{"compound": "SrNi2GeAs", "space_group": "I4mm, #107", "method": "r²SCAN", "reflectivity for light of wavelength 450 nm [%]": 37, "reflectivity for light of wavelength 550 nm [%]": 49, "reflectivity for light of wavelength 633 nm [%]": 50, "reflectivity for light of wavelength 650 nm [%]": 49}
{"compound": "FePdPt2", "space_group": "P4/mmm, #123", "method": "r²SCAN", "3d orbital population per Fe atom (occupied states)": 6.5, "occupied Fe 3d band center relative to the Fermi level [eV]": -3.55, "4d orbital population per Pd atom (occupied states)": 9.3, "occupied Pd 4d band center relative to the Fermi level [eV]": -2.56, "5d orbital population per Pt atom (occupied states)": 9.0, "occupied Pt 5d band center relative to the Fermi level [eV]": -3.40}